r2SCAN meta-GGA gives MgGa2TiO6 (space group R3) a mean atoms-in-molecules (AIM) basin volume for Mg of 4.6 Å^3, a mean atoms-in-molecules (AIM) basin volume for Ga of 7.2 Å^3, a mean atoms-in-molecules (AIM) basin volume for Ti of 6.9 Å^3 and a mean atoms-in-molecules (AIM) basin volume for O of 12.2 Å^3.
r2SCAN meta-GGA gives K2ThTe3O12 (space group Pnma) a r2SCAN gap without SOC of 2.62 eV.